Calculated properties

Within PBEsol, CrAl5 intermetallic [P6322] is found to have a bulk modulus K of 118 GPa.